With DFT-r2SCAN, we obtain for cubic Au3 Cd1 [Pm-3m] a spin polarization of the current (negative for minority spin) of 0.00 %, a lowest Drude plasma frequency in any crystal direction of 8.56 eV, a free-carrier plasma frequency along the direction where it is highest of 8.56 eV, a bulk resistivity times mean free path, ρ$_{0λ}$ of 9.0 10⁻¹⁶ Ω m², a best-axis resistivity scaling figure of merit ρ$_0$ × λ of 9.0 10⁻¹⁶ Ω m² and a worst-axis ρλ product of 9.0 10⁻¹⁶ Ω m².

With DFT-r2SCAN, we obtain for orthorhombic Al7 Cr1 [Cmmm] (element: Al) an average screening contribution to the Al 2p3/2 shift of 0.07 eV.